First-principles data

- monoclinic In6TeS2Se3 (Cm), 2D sheet, N = 2 layers: rVV10 electron effective mass 0.16 m0
- tetragonal Hf2NbCN2 (I4mm), (110) surface plane, d_slab = 11.2 Å: HSE (remark: doubtful: it includes the strain energy of another functional's geometry) E_surf 1.52 J/m2
- monoclinic FePtMn3Ni3 (Pm): GGA-PBEsol ΔH_f 0.04 eV per atom
- VTlF2, thin film exposing the (11-20) face, around 10 Å in thickness, indices relative to the ordered structure's axes, outermost Tl exchanged for In: HSE total magnetic moment per atom 0.75 Bohr magnetons per atom
- tetragonal U2Ir2Sn (P4/mbm), (100) surface plane, d_slab = 11.4 Å: rVV10 total magnetic moment per atom 0.71 Bohr magnetons per atom
- thortveitite-type calcium pyroarsenate, (110) surface plane, d_slab = 5.5 Å: PBEsol+D3(BJ) (remark: doubtful: the cells may differ in a second way, such as a distortion that only some of them made, so their differences needn't come from the stated change) VBM depth below vacuum 6.57 eV
- MgGa3 (Pm-3m), (111) surface, 4.8 Å film: r²SCAN (remark: doubtful: the k-mesh, or the interpolation on it, may be too coarse) average DOS within approximately ±0.2 eV of the Fermi level 0.405 states/eV per atom
- orthorhombic La2Co5B4 (Fmmm), substitutional iron on the cobalt site (Fe_Co) (site 2 of 3), 1-in-15 replacement: r2SCAN+rVV10 average DOS within approximately ±0.4 eV of the Fermi level 0.377 states/eV per atom
- L12 PtCu3, substitutional silicon on the platinum site (Si_Pt), 1-in-8 replacement: PET-OMat-S (machine-learned potential) substitution energy E_sub 0.26 eV
- hexagonal Ti3GaN2 (P63/mmc): HSE average DOS within approximately ±0.4 eV of the Fermi level 0.384 states/eV per atom
- Ni7Sn (P-6m2): PBEsol+DMFT largest persistent d-electron local moment in the paramagnet 0.334 Bohr magnetons, maximum equal-time d-shell moment 1.047 Bohr magnetons
- hexagonal TiMo2TaS8 (P-6m2), substitutional selenium on the sulfur site (Se_S) (site 1 of 4), Se doping level: 4.17%: HSEsol average DOS within approximately ±0.4 eV of the Fermi level 0.214 states/eV per atom
- tetragonal Pd2AuGa2 (P4/mbm), (100) surface plane, d_slab = 7.1 Å: HSE vacuum work function 4.62 eV
- tetragonal YScAg4 (P4/mmm): HSE (remark: doubtful: it includes the strain energy of another functional's geometry) ΔH_f -0.31 eV per atom
- tetragonal K5CoSeO2 (P4/mmm), neutral missing oxygen atom (v_O), 36-atom supercell: r²SCAN total magnetization of the cell 8 Bohr magnetons, maximum site-projected spin moment 1.838 Bohr magnetons
- tetragonal CaIr2GaSi (P4/nmm), (100) surface plane, d_slab = 4.1 Å: LDA vacuum work function 4.06 eV